Simulation summary

MACE-MPA-0 (machine-learned potential) run on tetragonal La2Y2Ge2O (space group I4/mmm, tetragonal) finished: lowest optical-branch frequency at the BZ center (negative for an imaginary mode) = 70.58 cm^-1
DFT-HSE06 run on rhombohedral VNb2TaC4 (space group R-3m, rhombohedral), substitutional Ge on the C site (Ge_C) (next to 3 Nb and 3 Ta), 1 in 16 finished: energy of substitution = 4.33 eV
HISS run on δ′-Ti2N (space group I41/amd), (101) surface, 7.4 Å film finished: workfunction = 2.65 eV
DFT-HSE06 run on LaPd2GaGe (space group P4/nmm), neutral Pd vacancy (5-fold site), 30-atom cell, from the pure elements (remark: doubtful: it includes the strain energy of another functional's geometry) finished: formation energy E_f = 2.16 eV
r2SCAN+rVV10 run on y-Y2Si2O7, substitutional Br on the O site (BrO) (site 3 of 5), 1 in 28 finished: total spin magnetic moment of the cell = 1 μ_B, highest spin magnetic moment among all atomic sites = 0.052 μ_B
WC run on Ti2ZnAl (space group P4/mmm) finished: DOS near EF (about ±0.4 eV) = 0.948 states/eV per atom
DFT-PBEsol run on cubic VMnFeAl (space group F-43m, cubic) finished: DOS near EF (about ±0.2 eV) = 0.712 states/eV per atom, mean Fermi speed = 2.109 10⁵ m/s, spin polarization near the Fermi level = -80.62 %, GH = 126.4 GPa, VRH-averaged elastic modulus E = 319.4 GPa, elastic stiffness coefficient c11 = 371.6 GPa
r2SCAN-L run on monoclinic Tl2RuCl2Br4 (space group C2/m, monoclinic) finished: net magnetization = 0.22 μB/atom
WC run on monoclinic Pt7Cu5 (space group C2/m, monoclinic), (010)-oriented surface, 12.1 Å film finished: DOS near EF (about ±0.2 eV) = 1.119 states/eV per atom
HSEsol run on cubic MoAl (space group Fd-3m, cubic), (110)-oriented surface, 8.7 Å film finished: calculated bandgap energy = 0.00 eV
DFT-r2SCAN run on tetragonal YVGe (space group P4/nmm, tetragonal), (100)-oriented surface, 9.6 Å film (remark: doubtful) finished: net magnetization = 0.06 μB/atom
DFT (LDA) run on YSc2Pd4In (space group R-3m) (remark: doubtful: it includes the strain energy of another functional's geometry) finished: ΔEf = -0.85 eV per atom
r2SCAN+D3(BJ) run on monoclinic Bi4Te2S (space group C2/m, monoclinic) finished: unit-cell parameter a = 7.513 Å, b-axis lattice constant = 4.343 Å, c = 14.26 Å, crystal density = 8.145 g/cc, average nearest-neighbor distance ⟨dNN⟩ = 3.024 Å, mean bond length at the Te site for 3-fold coordination = 3.051 Å [measured: Bi4Te2S (joseite B, R-3m): density 8.3 g/cm³ (natural mineral)]
OFR2 run on tetragonal Ba4PdP2 (space group I-42d, tetragonal), substitutional Cu on the Pd site (CuPd), 1 in 4 (remark: doubtful: it includes the strain energy of another functional's geometry) finished: energy of substitution = 1.27 eV
optB88-vdW run on monoclinic La6P5S (space group C2/m, monoclinic), (010)-oriented surface, 6.3 Å film (remark: doubtful: it includes the strain energy of another functional's geometry) finished: surface energy σ = 1.58 J/m2
optB86b-vdW run on hexagonal Sc3RhAl3Sn2 (space group P-62m, hexagonal), (10-10)-oriented surface, 18.0 Å film (remark: doubtful: it includes the strain energy of another functional's geometry) finished: surface energy σ = 1.25 J/m2
N12 run on monoclinic Mg3Ag2Ga9 (space group C2/m, monoclinic) (remark: doubtful: it includes the strain energy of another functional's geometry) finished: ΔEf = -0.13 eV per atom
DFT-HSE06 run on tetragonal MgNbZn2 (space group P4/mmm, tetragonal), (110)-oriented surface, 8.3 Å film (remark: doubtful) finished: DOS near EF (about ±0.2 eV) = 0.356 states/eV per atom
DFT-r2SCAN run on cubic Mg2NiAg (space group Fm-3m, cubic), (110)-oriented surface, 6.7 Å film finished: workfunction = 4.06 eV
DFT-r2SCAN run on triclinic InGa3Al2As2Sb4 (space group P1, triclinic) finished: hole effective mass (harmonic mean over directions) = 0.114 m₀, 50th-percentile optical transition energy = 3.652 eV, energy of mixing ΔE_mix (reference states: Ga2AlAsSb2 and In2AlAsSb2, both in space group Cm) = -0.740 meV/atom
mTASK run on K2Pd3Te4 (space group Fmmm), (001) surface, 13.5 Å film finished: electron affinity (EA) = 2.18 eV
DFT (LDA) run on rhombohedral BeZn4S3Te2 (space group R3m, rhombohedral), (11-20)-oriented surface, 7.9 Å film finished: electron affinity (EA) = 3.79 eV
DFT-HSE06 run on cubic CrIr7 (space group Fm-3m, cubic), substitutional Co on the Cr site (CoCr), 1 in 4 (remark: doubtful: the cells may be in different spin or electronic states, so their differences needn't come from the stated change) finished: energy of substitution = 0.37 eV
DFT-HSE06 run on tetragonal Zr3Fe (space group P4/mmm, tetragonal), (110)-oriented surface, 9.0 Å film (remark: doubtful) finished: net magnetization = 0.11 μB/atom